TASK gives the (110) facet of tetragonal ordered Hf0.8Zr0.2C in I4/m (t_film = 15.5 Å) a WF of 3.3 eV.